DFT (PBEsol) run on cadmium zirconium oxide (Cd2Zr3O8) (C2/m, no. 12) finished: ΔE_f = -2.7 eV/atom
DFT-LDA run on Fe-Ni-Ag compound Fe2Ni3Ag (P4/mmm, no. 123) finished: mean atomic volume = 11 Å3/atom